{"compound": "orthorhombic RuRh6Pt5", "space_group": "Immm", "method": "r2SCAN meta-GGA", "interband ε_2 at 3 eV": 14, "interband ε_2 at 5 eV": 4.1}
{"compound": "tetragonal Cu15InAl4", "space_group": "P4/mmm", "method": "r2SCAN meta-GGA", "interband ε_2 at 0.5 eV": 40, "interband ε_2 at 0.75 eV": 9.1, "interband ε_2 at 1 eV": 3.7, "interband ε_2 at 1.25 eV": 2.1, "interband ε_2 at 1.5 eV": 1.4, "interband ε_2 at 2 eV": 2.1}
{"compound": "BaMg9Ga2", "space_group": "I41/amd", "method": "r2SCAN meta-GGA", "interband ε_2 at 3 eV": 7.7, "interband ε_2 at 5 eV": 1.8}
{"compound": "YAlSn", "space_group": "Cmcm", "method": "r2SCAN meta-GGA", "interband ε_2 at 3 eV": 18, "interband ε_2 at 5 eV": 8.2}
{"compound": "tetragonal VRuIr2", "space_group": "P4/mmm", "method": "r2SCAN meta-GGA", "interband ε_2 at 3 eV": 31, "interband ε_2 at 5 eV": 9.1}
{"compound": "monoclinic Ti8ZnC4", "space_group": "C2/m", "method": "r2SCAN meta-GGA", "interband ε_2 at 3 eV": 14, "interband ε_2 at 5 eV": 9.6}
{"compound": "Sc3PtC4", "space_group": "Immm", "method": "r2SCAN meta-GGA", "interband ε_2 at 0.5 eV": 23, "interband ε_2 at 0.75 eV": 14, "interband ε_2 at 1 eV": 18, "interband ε_2 at 1.25 eV": 17, "interband ε_2 at 1.5 eV": 15, "interband ε_2 at 2 eV": 16}
{"compound": "hexagonal Sr2Ru12P7", "space_group": "P-6", "method": "r2SCAN meta-GGA", "interband ε_2 at 0.5 eV": 67, "interband ε_2 at 0.75 eV": 43, "interband ε_2 at 1 eV": 30, "interband ε_2 at 1.25 eV": 31, "interband ε_2 at 1.5 eV": 31, "interband ε_2 at 2 eV": 23}
{"compound": "rhombohedral LaNi2Ga", "space_group": "R-3m", "method": "r2SCAN meta-GGA", "interband ε_2 at 3 eV": 11, "interband ε_2 at 5 eV": 5.7}
{"compound": "hexagonal Ta6NiAl2", "space_group": "P-62m", "method": "r2SCAN meta-GGA", "interband ε_2 at 0.5 eV": 40, "interband ε_2 at 0.75 eV": 27, "interband ε_2 at 1 eV": 37, "interband ε_2 at 1.25 eV": 36, "interband ε_2 at 1.5 eV": 30, "interband ε_2 at 2 eV": 25}
{"compound": "tetragonal NbGaAl2", "space_group": "I-4m2", "method": "r2SCAN meta-GGA", "interband ε_2 at 3 eV": 27, "interband ε_2 at 5 eV": 20}
{"compound": "monoclinic InAsTe3", "space_group": "P2_1/m", "method": "r2SCAN+rVV10", "interband ε_2 at 0.5 eV": 2.0, "interband ε_2 at 0.75 eV": 4.6, "interband ε_2 at 1 eV": 8.7, "interband ε_2 at 1.25 eV": 13, "interband ε_2 at 1.5 eV": 20, "interband ε_2 at 2 eV": 27}
{"compound": "AuSn", "space_group": "Cmcm", "method": "r2SCAN meta-GGA", "interband ε_2 at 3 eV": 11, "interband ε_2 at 5 eV": 4.5}
{"compound": "Mn3FeN", "space_group": "Pm-3m", "method": "r2SCAN meta-GGA", "interband ε_2 at 0.5 eV": 46, "interband ε_2 at 0.75 eV": 42, "interband ε_2 at 1 eV": 33, "interband ε_2 at 1.25 eV": 30, "interband ε_2 at 1.5 eV": 22, "interband ε_2 at 2 eV": 18}
{"compound": "WRhIr2", "space_group": "Amm2", "method": "r2SCAN meta-GGA", "interband ε_2 at 3 eV": 38, "interband ε_2 at 5 eV": 12}
{"compound": "Y4Rh7Ge6", "space_group": "Im-3m", "method": "r2SCAN meta-GGA", "interband ε_2 at 3 eV": 17, "interband ε_2 at 5 eV": 9.1}
{"compound": "TaNb2W", "space_group": "P4/mmm", "method": "r2SCAN meta-GGA", "interband ε_2 at 3 eV": 20, "interband ε_2 at 5 eV": 23}
{"compound": "LaPt4Zn", "space_group": "P-6m2", "method": "r2SCAN meta-GGA", "interband ε_2 at 0.5 eV": 45, "interband ε_2 at 0.75 eV": 49, "interband ε_2 at 1 eV": 40, "interband ε_2 at 1.25 eV": 41, "interband ε_2 at 1.5 eV": 27, "interband ε_2 at 2 eV": 20}
{"compound": "orthorhombic CaYCu3", "space_group": "Cmcm", "method": "r2SCAN meta-GGA", "interband ε_2 at 0.5 eV": 78, "interband ε_2 at 0.75 eV": 56, "interband ε_2 at 1 eV": 39, "interband ε_2 at 1.25 eV": 27, "interband ε_2 at 1.5 eV": 17, "interband ε_2 at 2 eV": 8.5}
{"compound": "orthorhombic Ru2Rh3Pt3", "space_group": "Immm", "method": "r2SCAN meta-GGA", "interband ε_2 at 0.5 eV": 275, "interband ε_2 at 0.75 eV": 162, "interband ε_2 at 1 eV": 79, "interband ε_2 at 1.25 eV": 54, "interband ε_2 at 1.5 eV": 41, "interband ε_2 at 2 eV": 30}
{"compound": "monoclinic Sc4Te5S", "space_group": "C2/m", "method": "r2SCAN+rVV10", "interband ε_2 at 3 eV": 7.7, "interband ε_2 at 5 eV": 6.5}
{"compound": "tetragonal Mn2Hg5", "space_group": "P4/mbm", "method": "r2SCAN meta-GGA", "interband ε_2 at 3 eV": 13, "interband ε_2 at 5 eV": 3.8}
{"compound": "monoclinic Pd8SnSb2", "space_group": "C2/m", "method": "r2SCAN meta-GGA", "interband ε_2 at 3 eV": 9.4, "interband ε_2 at 5 eV": 6.4}
{"compound": "Ti4Nb5In2", "space_group": "C2/m", "method": "r2SCAN meta-GGA", "interband ε_2 at 0.5 eV": 106, "interband ε_2 at 0.75 eV": 66, "interband ε_2 at 1 eV": 51, "interband ε_2 at 1.25 eV": 41, "interband ε_2 at 1.5 eV": 32, "interband ε_2 at 2 eV": 24}
{"compound": "tetragonal Ir3Pt", "space_group": "P4/mmm", "method": "r2SCAN meta-GGA", "interband ε_2 at 3 eV": 16, "interband ε_2 at 5 eV": 5.9}
{"compound": "ScMg2Zn", "space_group": "Cmcm", "method": "r2SCAN meta-GGA", "interband ε_2 at 3 eV": 11, "interband ε_2 at 5 eV": 6.6}
{"compound": "tetragonal LaMg9Ag2", "space_group": "I4_1/amd", "method": "r2SCAN meta-GGA", "interband ε_2 at 3 eV": 10, "interband ε_2 at 5 eV": 1.8}
{"compound": "tetragonal CaPd2GeSi", "space_group": "P4/nmm", "method": "r2SCAN meta-GGA", "interband ε_2 at 0.5 eV": 40, "interband ε_2 at 0.75 eV": 65, "interband ε_2 at 1 eV": 44, "interband ε_2 at 1.25 eV": 30, "interband ε_2 at 1.5 eV": 19, "interband ε_2 at 2 eV": 9.5}
{"compound": "tetragonal Sr2RhZn3Ge4", "space_group": "P-4m2", "method": "r2SCAN meta-GGA", "interband ε_2 at 3 eV": 9.1, "interband ε_2 at 5 eV": 8.5}
{"compound": "monoclinic Ba2Pd2Bi", "space_group": "C2/c", "method": "r2SCAN+rVV10", "interband ε_2 at 3 eV": 9.8, "interband ε_2 at 5 eV": 6.4}
{"compound": "orthorhombic SrAgCl4", "space_group": "Pmmn", "method": "r2SCAN+rVV10", "interband ε_2 at 0.5 eV": 0.97, "interband ε_2 at 0.75 eV": 1.3, "interband ε_2 at 1 eV": 2.4, "interband ε_2 at 1.25 eV": 3.1, "interband ε_2 at 1.5 eV": 2.8, "interband ε_2 at 2 eV": 1.7}
{"compound": "monoclinic La5RuPt2", "space_group": "C2/m", "method": "r2SCAN meta-GGA", "interband ε_2 at 3 eV": 11, "interband ε_2 at 5 eV": 6.1}